Calculated properties

DFT-PBE predicts that the (10-10) face of wurtzite SiGe (13.5 Å film with H-terminated surfaces) (remark: doubtful: it includes the strain energy of another functional's geometry) has a surface energy referenced to the bulk and molecular H2 of 0.217 J m⁻².

LAK gives the (0001) face of 4H-germanium (20.0 Å film with H-terminated surfaces) (remark: doubtful: it includes the strain energy of another functional's geometry) a surface energy referenced to the bulk and molecular H2 of 0.213 J m⁻².

PBE+D3 predicts that the (10-10) surface of 4H-SiC (space group P63mc) (10.7 Å film, hydrogen-capped) (remark: doubtful: it includes the strain energy of another functional's geometry) has a surface energy referenced to the bulk and molecular H2 of 0.054 J m⁻².